## complex of one oxygen vacancy and 2 hydrogen atoms near the interface of Al2O3 on GaN(0001), 2.7 Å deep in a-Al2O3 on Ga-face GaN (0001), interface 1
r²SCAN results
remark: one site in one model; a nearby site is lower; a lower state of another sort isn't counted; not checked against measurements
E_bind(2 H) referenced to free atoms, positive for binding, q = 0 for both initial and final states: 5.73 eV

## V_O + 2 H near the amorphous SiO2/amorphous InGaZnO4 interface, model 2, 1.2 Å from interface 1 on the amorphous InGaZnO4 side
HISS results
remark: one site in one model; the defect moves or rebonds away from this site; an unsure charge correction; a lower structure may be missing; the passivant doesn't stay bonded at the defect; not checked against measurements
passivation energy gain relative to 2 free H atoms (positive = bound), for a midgap Fermi level in a-InGaZnO4: 7.52 eV
passivation energy gain relative to 2 free H atoms (positive = bound), for the Fermi level at EC in a-InGaZnO4: 3.97 eV

## Ga vacancy plus 2 H near the interface of Al2SiO5 on GaN(0001), interface 1 (Al2SiO5 on Ga-polar GaN(0001)), 3.5 Å into the GaN
r²SCAN results
remark: one site in one model; the defect moves or rebonds away from this site; includes a wider rearrangement of the stack; an unsure charge correction; not checked against measurements
E_bind(2 H) referenced to free atoms, positive for binding, q = +4 for both initial and final states: 7.52 eV
E_bind(2 H) referenced to free atoms, positive for binding, q = +3 for both initial and final states: 7.54 eV
E_bind(2 H) referenced to free atoms, positive for binding, q = +2 for both initial and final states: 7.29 eV
energy gained on binding 2 isolated hydrogen atoms, Fermi level at the VBM of GaN: 7.52 eV

## an O vacancy with added 2 H near the interface of amorphous HfO2 on amorphous Al2O3, 0.1 Å into the amorphous Al2O3 from interface 1
HSE results
remark: one site in one model; the defect moves or rebonds away from this site; a lower structure may be missing; a nearby site is lower; a lower state of another sort isn't counted; not checked against measurements
E_bind(2 H) referenced to free atoms, positive for binding, q = +2 for both initial and final states: 3.27 eV

## regular Sn-Al bond with added 2 H near the interface of amorphous Al2O3 on SnO(001), at a depth of 0.7 Å in the SnO from interface 1
r²SCAN+rVV10 results
remark: one site in one model; the passivant doesn't stay bonded at the defect; the defect moves or rebonds away from this site; not checked against measurements
energy gained on binding 2 isolated hydrogen atoms, Fermi level at the VBM of SnO: 4.99 eV
Eb(2 H), free-atom reference, positive if bound, EF = E_VBM + Eg/2 of SnO: 4.99 eV
binding energy relative to 2 atomic H (positive if bound), EF = E_VBM + Eg of SnO: 4.99 eV

## an O vacancy with added 2 H near the interface of orthorhombic HfO2(100) on amorphous SiO2, 0.7 Å into the orthorhombic HfO2 from interface 1
HISS results
remark: one site in one model; a lower state of another sort isn't counted; the passivant doesn't stay bonded at the defect; its depth differs with its charge; not checked against measurements
binding energy (positive if bound) relative to 2 free H atoms (Fermi level at the VBM of orthorhombic HfO2): 11.53 eV

## an S vacancy with added 2 H near the interface of amorphous Al2O3 on monolayer MoS2, 1.5 Å into the monolayer MoS2 from interface 1
HSE06+D3(BJ) results
remark: one site in one model; a broken-symmetry spin state; not checked against measurements
E_bind(2 H) referenced to free atoms, positive for binding, q = -1 for both initial and final states: 5.49 eV

## O vacancy decorated with 2 H atoms near the amorphous La2O3/amorphous HfO2 interface, 0.5 Å from interface 1 on the amorphous HfO2 side
HISS results
remark: one site in one model; not checked against measurements
E_bind(2 H) referenced to free atoms, positive for binding, q = 0 for both initial and final states: 6.78 eV
E_bind(2 H) referenced to free atoms, positive for binding, q = -1 for both initial and final states: 6.64 eV
E_bind(2 H) referenced to free atoms, positive for binding, q = -2 for both initial and final states: 6.95 eV
passivation energy gain relative to 2 free H atoms (positive = bound), for the Fermi level at EC in a-La2O3: 6.95 eV

## N vacancy with added 2 H near the interface of pseudomorphic Al0.25Ga0.75N on GaN(0001), interface 1 (Al0.25Ga0.75N on Ga-polar GaN(0001)), 1.6 Å into the GaN
HISS results
remark: one site in one model; the passivant doesn't stay bonded at the defect; its depth differs with its charge; not checked against measurements
E_bind(2 H) referenced to free atoms, positive for binding, q = +3 for both initial and final states: 5.48 eV
energy gained on binding 2 isolated hydrogen atoms, Fermi level at the VBM of GaN: 5.48 eV

## V_O–2H complex near the interface of the HfO2/SiO2 stack with Si0.75Ge0.25(001) strained to Si, a-SiO2 region, distance d = 1.3 Å from interface 1, SiO2 on the top Si0.75Ge0.25(001) face
HISS results
remark: one site in one model; the passivant doesn't stay bonded at the defect; its depth differs with its charge; not checked against measurements
E_bind(2 H) referenced to free atoms, positive for binding, q = +1 for both initial and final states: 3.71 eV

## Si vacancy with added 2 H near the interface of Si2N2O on Si(001), located in Si, interface 1 at a distance of 3.5 Å
HSE results
remark: one site in one model; a broken-symmetry spin state; an unsure charge correction; not checked against measurements
E_bind(2 H) referenced to free atoms, positive for binding, q = +1 for both initial and final states: 7.74 eV
Eb relative to 2 isolated H atoms (Eb > 0 if bound), EF at the valence band maximum of Si: 7.85 eV
dissociation energy into 2 free H atoms, Fermi level at midgap of Si: 7.24 eV